Calculated properties

Q: What does HSE06 give for a neutral lead-on-selenium antisite (site 2 of 5) in Sn4Pb2Se5Te (P3m1) (36-atom cell, from the pure elements) (remark: doubtful: it includes the strain energy of another functional's geometry)?
A: The E_f is 2.56 eV.

Q: What does LDA give for a neutral La vacancy in La2CoPdC (P4/mmm) (30-atom cell, from the pure elements) (remark: doubtful: it includes the strain energy of another functional's geometry)?
A: The E_f is 3.28 eV.

Q: What does r²SCAN+SOC give for a neutral Ge vacancy in Y2Zn6Ge3 (P31m) (33-atom cell, from the pure elements) (remark: doubtful: it includes the strain energy of another functional's geometry)?
A: The E_f is 1.45 eV.

Task: estimate the HSE06 result for a neutral vacant phosphorus site (site 2 of 3) in Ga8P5Sb3 (R3) (32-atom cell, from the pure elements) (remark: doubtful: it includes the strain energy of another functional's geometry).
Answer: E_f 1.73 eV

Task: estimate the PBEsol result for a neutral O vacancy (site 4 of 4) in alpha-NbO2 (I41/a) (48-atom cell, O-rich).
Answer: E_f 5.79 eV

Q: What does HSE06 give for a neutral copper-on-gallium antisite (5-fold site) in Ga3CuPd4Y2 (P-4m2) (40-atom cell, from the pure elements) (remark: doubtful: it includes the strain energy of another functional's geometry)?
A: The E_f is 1.25 eV.

Task: estimate the PBEsol result for neutral interstitial gallium in Al4Ga2PdY (P4/mmm) (32-atom cell, from the pure elements).
Answer: E_f 1.89 eV

Task: estimate the WC result for a neutral carbon-on-nitrogen antisite in Nb2Zr2CN (P4mm) (24-atom cell, from the pure elements) (remark: doubtful: it includes the strain energy of another functional's geometry).
Answer: E_f 1.52 eV

Task: estimate the LDA result for a neutral mercury-on-zinc antisite (site 1 of 2) in Zn2Hg2MgTe5 (Cm) (30-atom cell, from the pure elements) (remark: doubtful: it includes the strain energy of another functional's geometry).
Answer: E_f 0.31 eV

Q: What does HSE06 give for a neutral vacant antimony site in InKSbH (R3m) (52-atom cell, from the pure elements) (remark: doubtful: it includes the strain energy of another functional's geometry)?
A: The E_f is 2.53 eV.

Task: estimate the HSE06 result for a neutral N vacancy (site 2 of 2) in Al2NP (P3m1) (32-atom cell, from the pure elements) (remark: doubtful: it includes the strain energy of another functional's geometry).
Answer: E_f 4.26 eV

Task: estimate the SevenNet-0 (machine-learned potential) result for a neutral vacant nickel site (site 1 of 2) in CuAuNi2 (I-4m2) (32-atom cell, from the pure elements).
Answer: E_f 0.61 eV